r²SCAN+rVV10//rev-vdW-DF2 predicts that CHCN adsorbed on Al/Ru-terminated RuAl(110) (remark: the same calculation in rev-vdW-DF2 missed its lab check; the slab's lower magnetic state isn't used) has a formation energy relative to CH4(g), NH3(g) and H2(g) of 3.45 eV.